First-principles data

| compound | space group | case | method | remark | result |
|---|---|---|---|---|---|
| 4H-SiC | P63mc | interstitial B, net spin 0 μB at charge +3 and 1 μB at charge +2, in a metastable form at charge +2 | HISS | one vibration describes it poorly; such barriers missed their lab check, and real ones can be far lower | height of the crossing point above the initial-state minimum in the configuration coordinate diagram, hole capture at q = +2 0.31 eV |
| monoclinic HfO2 | P21/c | interstitial F, net spin 2 μB at charge +1 and 1 μB at charge 0, in a metastable form at charge 0 | HISS | the same atoms are lower as another defect; from an extrapolated curve; such barriers missed their lab check, and real ones can be far lower | classical electron capture barrier at charge +1 from the configuration coordinate diagram 2.09 eV; activation barrier for capture of an electron at charge +1, Marcus model 2.23 eV |
| beta-Si3N4 | P63/m | O on N's site, on the N site with 3 Si neighbours at a mean 1.74 Å, net spin 1 μB at charge -2 and 0 μB at charge -3, in a metastable form at charge -3 | r2SCAN | it has rearranged away from the named sites; one charge is never the lowest (negative U); such barriers missed their lab check, and real ones can be far lower | classical electron capture barrier at charge -2 from the configuration coordinate diagram 0.07 eV; activation barrier for capture of an electron at charge -2, Marcus model 0.06 eV; Marcus barrier height for hole trapping at the defect with charge -3 2.49 eV |
| corundum (Al2O3) | - | O vacancy defect, N↑ − N↓ equivalent to 1 μB at q = +1 and 0 μB at q = 0 | DD-r2SCAN | such barriers missed their lab check, and real ones can be far lower | classical electron capture barrier at charge +1 from the configuration coordinate diagram 1.96 eV; activation barrier for capture of an electron at charge +1, Marcus model 1.45 eV; height of the crossing point above the initial-state minimum in the configuration coordinate diagram, hole capture at q = 0 1.92 eV; Marcus barrier height for hole trapping at the defect with charge 0 1.88 eV |
| alpha-quartz SiO2 | - | interstitial Cu atom, net spin moment: 1 μB for charge 0, 0 μB for charge -1, metastable defect configuration for charge 0 | HSE06 | one charge is never the lowest (negative U); such barriers missed their lab check, and real ones can be far lower | classical electron capture barrier at charge 0 from the configuration coordinate diagram 2.32 eV; activation barrier for capture of an electron at charge 0, Marcus model 1.73 eV; Marcus barrier height for hole trapping at the defect with charge -1 1.53 eV |
| InGaZnO4 | P2/m | Sb on Ga's site, with its cations ordered, net spin 1 μB at charge +1 and 0 μB at charge 0 | HSE06 | one charge is never the lowest (negative U); such barriers missed their lab check, and real ones can be far lower | classical electron capture barrier at charge +1 from the configuration coordinate diagram 0.06 eV; activation barrier for capture of an electron at charge +1, Marcus model 0.06 eV; height of the crossing point above the initial-state minimum in the configuration coordinate diagram, hole capture at q = 0 0.47 eV; Marcus barrier height for hole trapping at the defect with charge 0 0.55 eV |
| beta-Ga2O3 | C2/m | C on O's site, on the O site with 3 Ga neighbours at a mean 1.91 Å, net spin 0 μB at charge +2 and 1 μB at charge +1, in a metastable form at charge +1 | HSE06 | one charge is never the lowest (negative U); the host also self-traps holes; such barriers missed their lab check, and real ones can be far lower | height of the crossing point above the initial-state minimum in the configuration coordinate diagram, hole capture at q = +1 0.38 eV; Marcus barrier height for hole trapping at the defect with charge +1 0.40 eV |
| InP | - | P vacancy defect, N↑ − N↓ equivalent to 1 μB at q = +2 and 0 μB at q = +1 | DD-r2SCAN | one charge is never the lowest (negative U); one vibration describes it poorly; such barriers missed their lab check, and real ones can be far lower | height of the crossing point above the initial-state minimum in the configuration coordinate diagram, hole capture at q = +1 0.14 eV |
| Si | - | vacancy adjacent to an interstitial F atom, N↑ − N↓ equivalent to 1 μB at q = 0 and 2 μB at q = -1 | HSE06 | the spin is unsure; the carrier changes its orbital on the way; from an extrapolated curve; such barriers missed their lab check, and real ones can be far lower | height of the crossing point above the initial-state minimum in the configuration coordinate diagram, hole capture at q = -1 1.20 eV |
| GaN | - | substitutional Be impurity at the Ga site, N↑ − N↓ equivalent to 1 μB at q = 0 and 0 μB at q = -1 | DD-r2SCAN | this level is far from its measurements; such barriers missed their lab check, and real ones can be far lower | classical electron capture barrier at charge 0 from the configuration coordinate diagram 1.54 eV |
| zircon-type HfSiO4 | - | Si vacancy defect, net spin moment: 1 μB for charge -3, 0 μB for charge -4, metastable defect configuration for charge -4 | HSE06 | one charge is never the lowest (negative U); the carrier changes its orbital on the way; from an extrapolated curve; such barriers missed their lab check, and real ones can be far lower | height of the crossing point above the initial-state minimum in the configuration coordinate diagram, hole capture at q = -4 0.44 eV |
| monoclinic HfZrO4 | Pc | O vacancy defect, O site, CN = 2 Hf + 1 Zr, ⟨d⟩ = 2.11 Å, M = 0 μB (q = +2) and 1 μB (q = +1) | r2SCAN | the host also self-traps holes; such barriers missed their lab check, and real ones can be far lower | height of the crossing point above the initial-state minimum in the configuration coordinate diagram, hole capture at q = +1 0.92 eV; Marcus barrier height for hole trapping at the defect with charge +1 0.79 eV |
| diamond-cubic Ge | Fd-3m | Fe on Ge's site, net spin 5 μB at charge -1 and 4 μB at charge -2 | HSE06 | such barriers missed their lab check, and real ones can be far lower | classical electron capture barrier at charge -1 from the configuration coordinate diagram 0.51 eV; activation barrier for capture of an electron at charge -1, Marcus model 0.49 eV; height of the crossing point above the initial-state minimum in the configuration coordinate diagram, hole capture at q = -2 1.52 eV; Marcus barrier height for hole trapping at the defect with charge -2 1.44 eV |
| ZnO | - | substitutional N impurity at the O site, N↑ − N↓ equivalent to 2 μB at q = +1 and 1 μB at q = 0 | r2SCAN | one charge is never the lowest (negative U); one charge would lose its carrier to a band; from an extrapolated curve; such barriers missed their lab check, and real ones can be far lower | classical electron capture barrier at charge +1 from the configuration coordinate diagram 0.97 eV; activation barrier for capture of an electron at charge +1, Marcus model 1.07 eV; Marcus barrier height for hole trapping at the defect with charge 0 0.13 eV |
| hexagonal La2O3 | P-3m1 | Zn on La's site, net spin 1 μB at charge 0 and 0 μB at charge -1 | HISS | the same atoms are lower as another defect; such barriers missed their lab check, and real ones can be far lower | classical electron capture barrier at charge 0 from the configuration coordinate diagram 2.41 eV; activation barrier for capture of an electron at charge 0, Marcus model 2.37 eV |
| m-ZrO2 | - | interstitial H atom, N↑ − N↓ equivalent to 0 μB at q = +1 and 1 μB at q = 0 | HISS | one charge is never the lowest (negative U); from an extrapolated curve; such barriers missed their lab check, and real ones can be far lower | classical electron capture barrier at charge +1 from the configuration coordinate diagram 0.07 eV; activation barrier for capture of an electron at charge +1, Marcus model 0.08 eV |